Formula	Symmetry	System	Method	Remark	A_iso(¹⁷⁷Hf) [MHz]	¹⁷⁷Hf dipolar HFC A_dip (A∥ = A_iso + 2A_dip) [MHz]
baddeleyite-type hafnium(IV) oxide	-	Zr-vacancy pair (Zr_{Hf}–Vac_{O}), charge +1, spin 1/2, on the O site with 3 Hf at a mean 2.08 Å, about C1 symmetry, nucleus: Hf with 6 O at 2.03 to 2.16 Å, 4.1 Å from the atom with the most spin	PBEsol on HSE06 geometries	the isotropic part lacks core polarization	102	8.51
ordered Hf0.5Zr0.5O2	Pc	Sr-vacancy pair (Sr_{Hf}–Vac_{O}), polar orthorhombic phase, Hf and Zr in alternate (001) planes, charge +1, spin 1/2, on the O site with 2 Hf and 1 Zr at a mean 2.11 Å, about C1 symmetry, nucleus: Hf with 7 O at 2.09 to 2.23 Å, 3.81 Å from the atom with the most spin	HSE06	this charge is never the stable one; the isotropic part lacks core polarization	-10.8	1.16